Computed values

According to Boltzmann equation in the hybrid HSE06, the magnesium cadmium telluride MgCd<sub>2</sub>Te<sub>3</sub> (space group Cc) has a max/min LTC anisotropy at room temperature (DFT-HSE06 + BTE) of 1.12, a lattice thermal conductivity along the least conductive direction at room temperature (BTE, HSE06) of 4.39 W/m-K, an average fractional linewidth Γ/ω at room temperature from the HSE06 phonon BTE of 1.40 %, a HSE06-BTE ⟨κ<sub>l</sub>⟩ at room temperature of 4.64 W/m-K and a directionally averaged HSE06 κ<sub>L</sub> at room temperature with 20 nm grains of 0.993 W/m-K.
At the Boltzmann equation in the hybrid HSE06 level, V4O7 (space group P-1) (remark: without scattering by spins) shows a max/min LTC anisotropy at room temperature (DFT-HSE06 + BTE) of 1.34, a lattice thermal conductivity along the least conductive direction at room temperature (BTE, HSE06) of 10.32 W/m-K, a HSE06-BTE ⟨κ<sub>l</sub>⟩ at room temperature of 12.06 W/m-K and a directionally averaged HSE06 κ<sub>L</sub> at room temperature with 20 nm grains of 4.55 W/m-K.
At the Boltzmann equation in the hybrid HSE06 level, tetragonal perovskite VPbO<sub>3</sub> (remark: without scattering by spins) shows a max/min LTC anisotropy at room temperature (DFT-HSE06 + BTE) of 1.90, a lattice thermal conductivity along the least conductive direction at room temperature (BTE, HSE06) of 6.82 W/m-K, a HSE06-BTE ⟨κ<sub>l</sub>⟩ at room temperature of 10.92 W/m-K and a directionally averaged HSE06 κ<sub>L</sub> at room temperature with 50 nm grains of 4.9 W/m-K.
At the Boltzmann equation in the hybrid HSE06 level, Mg<sub>6</sub>SeS<sub>5</sub> (space group C2/m) shows a max/min LTC anisotropy at room temperature (DFT-HSE06 + BTE) of 1.16, a lattice thermal conductivity along the least conductive direction at room temperature (BTE, HSE06) of 5.47 W/m-K, an average fractional linewidth Γ/ω at room temperature from the HSE06 phonon BTE of 1.96 %, a HSE06-BTE ⟨κ<sub>l</sub>⟩ at room temperature of 5.82 W/m-K and a directionally averaged HSE06 κ<sub>L</sub> at room temperature with 20 nm grains of 2.69 W/m-K.
At the Boltzmann equation in the hybrid HSE06 level, CrScTeO<sub>6</sub> (space group P-31c) (remark: without scattering by spins) shows a max/min LTC anisotropy at room temperature (DFT-HSE06 + BTE) of 1.44, a lattice thermal conductivity along the least conductive direction at room temperature (BTE, HSE06) of 10.55 W/m-K and a Tr(κ<sub>ph</sub>)/3 at room temperature at the HSE06 level of 13.66 W/m-K.
At the Boltzmann equation in the hybrid HSE06 level, GaSiO<sub>3</sub> (space group P-31m) shows a max/min LTC anisotropy at room temperature (DFT-HSE06 + BTE) of 1.65, a lattice thermal conductivity along the least conductive direction at room temperature (BTE, HSE06) of 30.78 W/m-K, a mean phonon Γ/ω (HSE06, 300 K) of 0.7 % and a Tr(κ<sub>ph</sub>)/3 at room temperature at the HSE06 level of 44.09 W/m-K.
At the Boltzmann equation in the hybrid HSE06 level, Mn5O8 (space group C2/m) (remark: without scattering by spins) shows a max/min LTC anisotropy at room temperature (DFT-HSE06 + BTE) of 1.79, a lattice thermal conductivity along the least conductive direction at room temperature (BTE, HSE06) of 9.48 W/m-K and a HSE06-BTE ⟨κ<sub>l</sub>⟩ at room temperature of 13.86 W/m-K.
At the Boltzmann equation in the hybrid HSE06 level, murdochite-type MnNi<sub>6</sub>O<sub>8</sub> (remark: without scattering by spins) shows a max/min LTC anisotropy at room temperature (DFT-HSE06 + BTE) of 1.00, a lattice thermal conductivity along the least conductive direction at room temperature (BTE, HSE06) of 14.75 W/m-K and a Tr(κ<sub>ph</sub>)/3 at room temperature at the HSE06 level of 14.8 W/m-K.
According to Boltzmann equation in the hybrid HSE06, the magnesium cadmium oxide MgCd<sub>7</sub>O<sub>8</sub> (space group P3m1) has a max/min LTC anisotropy at room temperature (DFT-HSE06 + BTE) of 1.25, a lattice thermal conductivity along the least conductive direction at room temperature (BTE, HSE06) of 9.34 W/m-K, an average fractional linewidth Γ/ω at room temperature from the HSE06 phonon BTE of 1.30 % and a Tr(κ<sub>ph</sub>)/3 at room temperature at the HSE06 level of 10.1 W/m-K.
At the Boltzmann equation in the hybrid HSE06 level, crednerite MnCuO<sub>2</sub> (remark: without scattering by spins) shows a max/min LTC anisotropy at room temperature (DFT-HSE06 + BTE) of 3.43, a lattice thermal conductivity along the least conductive direction at room temperature (BTE, HSE06) of 9.65 W/m-K and a Tr(κ<sub>ph</sub>)/3 at room temperature at the HSE06 level of 24.74 W/m-K.
According to Boltzmann equation in the hybrid HSE06, the magnesium vanadium oxide Mg<sub>2</sub>VO<sub>3</sub> (space group P-3m1) (remark: without scattering by spins) has a max/min LTC anisotropy at room temperature (DFT-HSE06 + BTE) of 1.35, a lattice thermal conductivity along the least conductive direction at room temperature (BTE, HSE06) of 23.76 W/m-K and a Tr(κ<sub>ph</sub>)/3 at room temperature at the HSE06 level of 29.4 W/m-K.
At the Boltzmann equation in the hybrid HSE06 level, the cobalt gallium sulfide CoGa<sub>2</sub>S<sub>4</sub> (space group I-4) (remark: without scattering by spins) shows a max/min LTC anisotropy at room temperature (DFT-HSE06 + BTE) of 1.36, a lattice thermal conductivity along the least conductive direction at room temperature (BTE, HSE06) of 15.65 W/m-K, a HSE06-BTE ⟨κ<sub>l</sub>⟩ at room temperature of 17.51 W/m-K and a directionally averaged HSE06 κ<sub>L</sub> at room temperature with 50 nm grains of 5.1 W/m-K.